Simulation summary

| Compound | Case | Method | Remark | Result |
|---|---|---|---|---|
| amorphous HfO2 with 6.7 OH per nm² | reaction O-H* + GaMe3 → O-GaMe2* + CH4 (GaMe3 = trimethylgallium) at a full inhibitor layer of (dimethylamino)trimethylsilane (bound by SiMe3(NMe2) + H* → SiC3H9* + C2H7N; 2.5 per nm²), less one molecule per cell,, 1.19 nm² cell, gas at 10 Pa | transition-state theory on rev-vdW-DF2//r2SCAN+rVV10 | not checked against measurements; one patch of a glass that a learned potential made; with estimated vibrations | Arrhenius activation energy referenced to the adsorbed state at 250 °C 0.31 eV; lg(k/s⁻¹) for the reaction starting from the adsorbed state, 250 °C 10.1; log10 kr (reverse reaction, kr in s⁻¹) at 250 °C -5.9; Arrhenius activation energy for desorption of the gaseous product at 250 °C 0.11 eV; log10[k_des(product) (s⁻¹)] at 250 °C 11.6; log10 of the reaction probability at 250 °C -1.7 |
| clean (0001) surface of ruthenium | reaction HfCl4 → HfCl3* + Cl* at a full inhibitor layer of butyltrihydroxysilane (bound by Si(nBu)(OH)3 → SiC4H11O3* + ½ H2; 5.1 per nm²), supercell area 1.57 nm², p_gas = 10 Pa | transition-state theory on rev-vdW-DF2//r2SCAN+rVV10 | not checked against measurements; from a constrained structure, not a true saddle; the inhibitors move aside, over an unknown barrier; the top may be a constrained point on the way into the layer; the top of the way in, as none of the reaction's own was located; with estimated vibrations | Arrhenius activation energy referenced to the adsorbed state at 250 °C 0.71 eV; lg(k/s⁻¹) for the reaction starting from the adsorbed state, 250 °C 5.6; log10 kr (reverse reaction, kr in s⁻¹) at 250 °C 7.3; log₁₀ of the forward reaction rate per surface site (s⁻¹) at 250 °C, back reaction ignored -4.8 |